the SiH3Cl* → SiH2Cl* + H* step on Si-terminated t-WSi2(112) at a CH3 precoverage of 4.8 nm⁻² (slab area 1.24 × 10⁻¹⁴ cm² per cell) was studied in rev-vdW-DF2 (remark: the surface itself rearranges; the layer rearranges into a higher form than its reference, and a lower one may exist), where its Si-H distance in the transition state (breaking bond) equals 1.81 Å, its magnitude of the transition state's imaginary frequency (rigid slab) equals 666 cm-1, its net Bader charge on the adsorbate in the transition state equals -0.36 e and its zero-point correction to the forward barrier equals -0.12 eV.
Within rev-vdW-DF2, the reaction SiH* → H* + Si* on Si/Ti-terminated Ti5Si3(0001) (remark: the program warned about an electronic state; the barrier may be too low, as DFT didn't follow the whole path) is found to have a Si-H distance in the transition state (breaking bond) of 2.11 Å, a magnitude of the transition state's imaginary frequency (rigid slab) of 233 cm-1, a net Bader charge on the adsorbate in the transition state of -1.06 e and a zero-point correction to the forward barrier of -0.05 eV.